According to PBEsol Born charges, the cell's unreacted Si-H bonds (8, held in place) around the step Si2H6(g) → SiH3* + SiH3* (at two bonded surface atoms (bare Ge and bare Ge)) on H/Si(110) (H-capped everywhere but the reacting site) (cell area 1.3 nm²) (remark: not checked against measurements; rough, from few k-points) has a total stretching-mode intensity I_IR before the reaction step (surface-normal field) of 58 km/mol.